Simulation summary

1. initially bare W(110), then modified (added H: 21.2 per nm²), recoil ejection of WH from the surface, kick along the outward normal to the group WH as a whole with ligands that it shared with its neighbours, which has 10 W-W, 3 W-H and 1 H-W bonds to the surface and whose W lies 1.21 Å below the highest atom, 0.85 nm² cell at 0 K, one trajectory after a recoil of 10.95 eV, the departing fragment being the kicked atoms with any ligands that hung on them, less any that have broken away: r2SCAN molecular dynamics KE_⊥ of the departing fragment at 200.99 fs 0.31 eV, KE_⊥ of the departing fragment at 295.12 fs 0.27 eV
2. hydroxylated monoclinic HfO2(-111), with 2.3 terminal OH and 2.3 bridging OH per nm², then modified (OH replaced by Br: 3.1 per nm²), recoil ejection of HfBr from the surface, kick along the outward normal to the group HfBr as a whole with ligands that it shared with its neighbours, which has 5 Hf-O, 1 Hf-Br and 1 Br-Hf bonds to the surface and whose Hf lies 2.05 Å below the highest atom, 1.31 nm² cell at 0 K, one trajectory after a recoil of 23.82 eV, the departing fragment being the kicked atoms with any ligands that hung on them, less any that have broken away: r2SCAN molecular dynamics KE_⊥ of the departing fragment at 13.3 fs 21.93 eV, KE_⊥ of the departing fragment at 25.3 fs 18.94 eV, KE_⊥ of the departing fragment at 38.8 fs 15.64 eV, KE_⊥ of the departing fragment at 55.3 fs 12.17 eV, KE_⊥ of the departing fragment at 73.3 fs 8.68 eV, KE_⊥ of the departing fragment at 94.3 fs 5.06 eV
3. initially clean Si(100)-p(2×2) (asymmetric dimers) with 6.8 HF/nm² added, recoil ejection of F from the surface, kick along the outward normal to the F atom, which has 1 F-Si bond to the surface and is outermost, 1.18 nm² cell at 0 K, one trajectory after a recoil of 7.334 eV, the departing fragment being the kicked atoms with any ligands that hung on them, less any that have broken away: r2SCAN molecular dynamics KE_⊥ of the departing fragment at 6.5 fs 5.65 eV, KE_⊥ of the departing fragment at 14.32 fs 3.43 eV, KE_⊥ of the departing fragment at 23.31 fs 1.84 eV, KE_⊥ of the departing fragment at 39.81 fs 0.36 eV
4. α-cristobalite SiO2(101) with 4.9 F per nm², then modified (O replaced by 2 F: 0.6 per nm²), recoil ejection of Si from the surface, kick along the outward normal to the Si atom and not to its ligands, which has 2 Si-O and 2 Si-F bonds to the surface or its ligands and lies 1.00 Å below the highest atom, 1.63 nm² cell at 0 K, one trajectory after a recoil of 20.26 eV, the departing fragment being the kicked atoms with any ligands that hung on them, less any that have broken away: r2SCAN molecular dynamics KE_⊥ of the departing fragment at 11.41 fs 5.43 eV, KE_⊥ of the departing fragment at 25.78 fs 3.67 eV, KE_⊥ of the departing fragment at 42.79 fs 2.79 eV, KE_⊥ of the departing fragment at 61.05 fs 2.21 eV, KE_⊥ of the departing fragment at 80.34 fs 2.00 eV
5. fluorinated α-phase Al₂O₃(0001), 15.3 bridging fluorine atoms per square nanometre, recoil ejection of AlF from the surface, Al at z_top − 0.84 Å (z_top = highest atom), AlF kicked as one unit along the outward normal with its shared ligands, bonded to the surface via 3 Al-O, 2 Al-F and 1 F-Al, A = 1.37 nm², T = 0 K, 7.416 eV recoil, single trajectory, fragment = kicked atoms + ligands that went with them − any that came off: r2SCAN molecular dynamics (remark: may be off, as the trajectory didn't conserve energy well) KE_⊥ of the departing fragment at 9.66 fs 5.33 eV, KE_⊥ of the departing fragment at 23.48 fs 2.95 eV, KE_⊥ of the departing fragment at 39.44 fs 1.73 eV, KE_⊥ of the departing fragment at 59.3 fs 1.70 eV, KE_⊥ of the departing fragment at 77.01 fs 1.26 eV, KE_⊥ of the departing fragment at 106.74 fs 0.32 eV
6. HCl-modified a-InGaZnO₄ (6.0 HCl per nm² added to the bare surface), recoil ejection of ZnCl from the surface, ZnCl launched outward along the surface normal with 4.814 eV, all its atoms at one velocity, 1 Zn-O and 2 Zn-Cl surface bonds, Zn 1.76 Å below the highest atom, 1.16 nm² cell at 0 K, single run, the outgoing fragment being the kicked atoms with any ligands still hanging on, minus any that broke away: r2SCAN molecular dynamics (remark: may be off, as the trajectory didn't conserve energy well; a learned potential made the glass) KE_⊥ of the departing fragment at 181.3 fs 0.46 eV, KE_⊥ of the departing fragment at 245.8 fs 0.24 eV